Computed values

Crystal	Case	Functional	Remark	Result
anatase TiO2:Be,Ta (1 Be and 2 Ta at Ti sites, 8-formula-unit cell)	most favorable arrangement found, P1 symmetry, no external stress, a ≤ b in the ideal anatase frame	PBEsol	not checked against measurements; includes local shifts around the defects	average polar shift of Ti in the a direction 0.012 angstrom; average polar displacement of Ti along b 0.021 angstrom; mean Ti polar displacement along the c axis 0.015 angstrom
Sr2TiO4 in the Ruddlesden-Popper structure with potassium on strontium sites and tantalum on titanium sites (1 K and 1 Ta in 4 formula units)	lowest arrangement found, stress-free, space group Pmm2, the ideal Ruddlesden-Popper cell's axes a ≤ b	LDA	not checked against measurements; includes local shifts around the defects	average polar shift of Ti in the a direction 0.000 angstrom; average polar displacement of Ti along b 0.000 angstrom; mean Ti polar displacement along the c axis 0.028 angstrom; ionic polarisation using formal charges 2.7 μC/cm²
perovskite SrTiO3 supercell of 8 formula units with 1 Ti replaced by Ca and 1 O removed	lowest-energy configuration found, zero stress, space group P1, pseudocubic axes with a ≤ b ≤ c	PBEsol	not checked against measurements; omits the quantum motion that keeps real SrTiO3 non-polar; includes local shifts around the defects	average polar shift of Ti in the a direction 0.034 angstrom; average polar displacement of Ti along b 0.065 angstrom; mean Ti polar displacement along the c axis 0.067 angstrom
rutile TiO2 with 2 Ga for Ti and 2 interstitial Li in 8 formula units	lowest arrangement found, stress-free, space group C2, the ideal rutile cell's axes a ≤ b	PBEsol	not checked against measurements; functionals give different forms of the rutile cell; undoped rutile TiO2 comes out much too soft; includes local shifts around the defects	average polar shift of Ti in the a direction 0.000 angstrom; average polar displacement of Ti along b 0.000 angstrom; mean Ti polar displacement along the c axis 0.004 angstrom; ionic polarisation using formal charges 3.4 μC/cm²
SrTiO3 crystallized in a perovskite lattice	I4cm phase, (001) film, biaxial strain of -1%, a ≤ b in pseudocubic notation	LDA	not checked against measurements; functionals disagree on how polar it is; omits the quantum motion that keeps real SrTiO3 non-polar	average polar shift of Ti in the a direction 0.000 angstrom; average polar displacement of Ti along b 0.000 angstrom; mean Ti polar displacement along the c axis 0.027 angstrom
perovskite SrTiO3 with 2 In for Ti and 1 O vacancy in 4 formula units	lowest arrangement found, stress-free, space group Cm, pseudocubic axes a ≤ b ≤ c	LDA	not checked against measurements; omits the quantum motion that keeps real SrTiO3 non-polar; includes local shifts around the defects	average polar shift of Ti in the a direction 0.000 angstrom; average polar displacement of Ti along b 0.187 angstrom; mean Ti polar displacement along the c axis 0.108 angstrom; ionic polarisation using formal charges 23.0 μC/cm²
rutile modification of TiO2	(100) film strained 50% of the way to the lattice of IrO2, space group P42nm, the ideal rutile cell's axes	LDA	not checked against measurements; functionals give different space groups; undoped rutile TiO2 comes out much too soft	average polar shift of Ti in the a direction 0.000 angstrom; average polar displacement of Ti along b 0.000 angstrom; mean Ti polar displacement along the c axis 0.103 angstrom
rutile cell of 8 TiO2 formula units with 2 Ti replaced with Al and 1 O atom removed	(110) film commensurately strained to a RuO2 substrate, minimum-energy configuration among those examined, Cm symmetry, ideal rutile axes ordered a ≤ b	PBEsol	not checked against measurements; undoped rutile TiO2 comes out much too soft; includes local shifts around the defects	average polar shift of Ti in the a direction 0.041 angstrom; average polar displacement of Ti along b 0.041 angstrom; mean Ti polar displacement along the c axis 0.107 angstrom